DFT results

Within r2SCAN, Cd$_3$Ta in No. 221 is found to have a DOS near E$_F$ (about ±0.2 eV) of 0.351 states/eV per atom, an average band velocity magnitude at E$_F$ of 5.604 10⁵ m/s, a Hill shear modulus of 53.08 GPa, a Young's modulus (Voigt–Reuss–Hill average) of 137.7 GPa, an elastic tensor component C$_{11}$ of 162.5 GPa and an elastic tensor component C$_{12}$ of 88.53 GPa.

Br$_3$Cl$_3$Cu$_2$Tl$_2$ in No. 8 was studied in SCAN, where its DOS near E$_F$ (about ±0.2 eV) equals 0.585 states/eV per atom.

BMnO$_3$ in No. 167 was studied in r2SCAN, where its DOS near E$_F$ (about ±0.2 eV) equals 0.228 states/eV per atom, its spin polarization around the Fermi energy equals 100 % and its max. atomic spin moment m$_s$ equals 3.897 μ_B.

Within MS2, Si$_4$TaTi$_2$V in No. 47 (-0.75% uniaxial strain along [010]) is found to have a DOS near E$_F$ (about ±0.2 eV) of 0.506 states/eV per atom.

Cu$_7$Pd in No. 25 was studied in PBEsol, where its DOS near E$_F$ (about ±0.2 eV) equals 0.329 states/eV per atom.

ZrMoN2 in P-3m1 (-1% uniaxial strain along [1-100]) was studied in LDA, where its DOS near E$_F$ (about ±0.2 eV) equals 0.310 states/eV per atom, its average band velocity magnitude at E$_F$ equals 3.647 10⁵ m/s, its E$_{strain}$ equals 1.312 meV atom⁻¹ and its σ (uniaxial, tension positive) equals -3.932 GPa.

strontium disilicide (SrSi$_2$) in No. 164 was studied in PBE, where its DOS near E$_F$ (about ±0.2 eV) equals 0.202 states/eV per atom and its average band velocity magnitude at E$_F$ equals 6.224 10⁵ m/s.

Within GFN1-xTB (tight binding), PtSe$_4$Zr in No. 10 (at 1.5 GPa) (remark: doubtful: it relaxed to a cell whose proportions differ from the given one's by over 8%) is found to have a DOS near E$_F$ (about ±0.2 eV) of 0.171 states/eV per atom.

ZrN in P63/mmc was studied in LDA (VWN), where its DOS near E$_F$ (about ±0.2 eV) equals 0.303 states/eV per atom.

Within PW91, gold monosulfide (AuS) in No. 186 is found to have a DOS near E$_F$ (about ±0.2 eV) of 0.771 states/eV per atom and an average band velocity magnitude at E$_F$ of 4.263 10⁵ m/s.

Ni$_2$RuSi in No. 225 (on the lattice of RuNi2Ge) was studied in LAK, where its DOS near E$_F$ (about ±0.2 eV) equals 0.668 states/eV per atom, its average band velocity magnitude at E$_F$ equals 4.563 10⁵ m/s, its spin polarization around the Fermi energy equals -37.95 % and its max. atomic spin moment m$_s$ equals 1.773 μ_B.

FeMnPd in No. 156 was studied in LDA (remark: not the ground state), where its DOS near E$_F$ (about ±0.2 eV) equals 1.310 states/eV per atom, its average band velocity magnitude at E$_F$ equals 2.239 10⁵ m/s, its spin polarization around the Fermi energy equals 4.20 % and its max. atomic spin moment m$_s$ equals 2.821 μ_B.

MoN$_3$TiV in No. 156 (at 6 GPa) was studied in LAK, where its DOS near E$_F$ (about ±0.2 eV) equals 0.458 states/eV per atom.

Within PBE, GaAlSb2 in C2/m (-1% biaxial strain in the (001) plane) (remark: doubtful: the k-mesh, or the interpolation on it, may be too coarse) is found to have a DOS near E$_F$ (about ±0.2 eV) of 0.352 states/eV per atom and an average band velocity magnitude at E$_F$ of 9.558 10⁵ m/s.

Within WC, Si$_4$Ta$_3$Zr in No. 25 is found to have a DOS near E$_F$ (about ±0.2 eV) of 0.446 states/eV per atom.

CdMnTe$_2$ in No. 123 was studied in r2SCAN (remark: not the ground state), where its DOS near E$_F$ (about ±0.2 eV) equals 0.207 states/eV per atom, its average band velocity magnitude at E$_F$ equals 5.514 10⁵ m/s, its spin polarization around the Fermi energy equals 78.71 % and its max. atomic spin moment m$_s$ equals 4.379 μ_B.